CaZn7O8 (P3m1), Hg substituting for Zn (site 3 of 3), 7.14% Hg
functional: DD-r²SCANH
computed largest E<sub>g</sub> near the Fermi energy: 2.812 eV
computed occupied-unoccupied gap: 2.812 eV

MoNiP (Pnma), (001) surface, 10.4 Å film
functional: DFT-r2SCAN
average nearest-neighbor distance: 2.263 Å
slab thickness between the outermost nuclei: 8.897 Å
shortest interatomic distance: 2.181 Å

Mg2NiCu3 (R-3m)
functional: vdW-DF-cx
mean density of states in a window of roughly ±0.4 eV centred on E<sub>F</sub>: 0.397 states/eV per atom

Ba5Hf4S13 (I4/mmm), Rb substituting for Ba (site 2 of 3), 1 in 10
functional: DFT-PBEsol
ΔE<sub>sub</sub>: 2.92 eV

CuNi<sub>3</sub>V<sub>4</sub> (No. 42)
functional: DFT-r2SCAN
mean density of states in a window of roughly ±0.4 eV centred on E<sub>F</sub>: 1.064 states/eV per atom

F<sub>6</sub>GaNb (No. 148), neutral vacancy on the gallium sublattice, supercell size: 32 atoms
functional: DFT-PBEsol
average outward displacement of the defect's nearest neighbors: -0.029 Å
max. displacement of host atoms: 0.262 Å

Cd4Zn6SeS3Te6 (Cm)
functional: DFT-r2SCAN
mean separation ⟨d⟩ between sulfur and its 4 closest neighbors: 2.518 Å
mean separation ⟨d⟩ between selenium and its 4 closest neighbors: 2.607 Å

Cl<sub>6</sub>LiSbTl<sub>2</sub> (No. 12), germanium replacing antimony, 1 of 4 replaced
functional: MACE-MPA-0 (machine-learned potential)
ΔE<sub>sub</sub>: 0.37 eV

AsGe<sub>3</sub>P<sub>2</sub> (No. 12), two-dimensional crystal, 2L
functional: rVV10
reciprocal of the direction-averaged inverse hole effective mass: 0.848 m_0

ordered Rb<sub>2</sub>Cd<sub>0.5</sub>Zn<sub>0.5</sub>Sn (No. 12), indium replacing zinc, 1 of 4 replaced
functional: DFT-r2SCAN
lattice constant a: 8.768 Å
lattice constant b: 11.38 Å
unit-cell parameter c: 6.538 Å
average distance from the dopant site to its 2 nearest neighbors: 2.775 Å
change in average atomic volume: -0.057 %

Ni2In3 (P-3m1), Ca substituting for In (6-fold site), 1 in 18
functional: DFT-r2SCAN
mean density of states in a window of roughly ±0.4 eV centred on E<sub>F</sub>: 0.338 states/eV per atom

CdCu<sub>2</sub>S<sub>3</sub>SiTe (No. 8), phosphorus replacing sulfur (site 1 of 2), 1 of 12 replaced
functional: DFT-PBEsol
ΔE<sub>sub</sub>: 1.18 eV

ordered Sn<sub>0.25</sub>Ge<sub>0.75</sub> (No. 8), boron replacing germanium (site 10 of 12), 1 of 36 replaced
functional: DFT-r2SCAN
ΔE<sub>sub</sub>: 1.41 eV

Al<sub>3</sub>Co<sub>2</sub>Ni (No. 123)
functional: DFT-r2SCAN
mean density of states in a window of roughly ±0.4 eV centred on E<sub>F</sub>: 0.514 states/eV per atom

RhSnTe (No. 14)
functional: PET-OMAD-S+D3(BJ) (machine-learned potential)
bulk modulus B<sub>0</sub>: 111 GPa

Ba<sub>2</sub>LaO<sub>6</sub>Ta (No. 148), calcium replacing tantalum, 1 of 4 replaced
functional: BLYP
total spin moment m<sub>s</sub> of the cell: 2.999 μ_B
highest spin moment of any atom: 0.332 μ_B

(010)-oriented B<sub>2</sub>TiW surface (No. 26), 9.0 Å thick film
functional: HISS
mean density of states in a window of roughly ±0.2 eV centred on E<sub>F</sub>: 0.345 states/eV per atom

SrPdP (P-6m2)
functional: SevenNet-0 (machine-learned potential)
formation energy: -1.01 eV/atom

A15 V3Ge (Pm-3n), Cr substituting for Ge, 1 in 8
functional: DFT-PBEsol
mean density of states in a window of roughly ±0.4 eV centred on E<sub>F</sub>: 1.165 states/eV per atom

(10-10)-oriented Bi<sub>2</sub>In<sub>6</sub>Ni surface (No. 189), 6.9 Å thick film
functional: DFT-r2SCAN
remark: doubtful
mean density of states in a window of roughly ±0.2 eV centred on E<sub>F</sub>: 0.433 states/eV per atom

Rh7Co (Fm-3m), Ni substituting for Co, 1 in 4
functional: DFT-HSE06
remark: not the ground state; doubtful: the cell isn't fully relaxed
mean density of states in a window of roughly ±0.4 eV centred on E<sub>F</sub>: 0.734 states/eV per atom
spin polarisation in the vicinity of the Fermi level: -4.43 %
total spin moment m<sub>s</sub> of the cell: 13.42 μ_B
highest spin moment of any atom: 2.502 μ_B

In2AlGaO6 (Cm)
functional: MACE-MPA-0+D3(BJ) (machine-learned potential)
bulk modulus B<sub>0</sub>: 76 GPa

Nb5Mo (P4/mmm), (110) surface, 6.9 Å film
functional: SOGGA
mean density of states in a window of roughly ±0.2 eV centred on E<sub>F</sub>: 1.104 states/eV per atom

(010)-oriented ordered CdS<sub>0.5</sub>Te<sub>0.5</sub> surface (No. 26), 15.0 Å thick film
functional: MS1
IP: 5.27 eV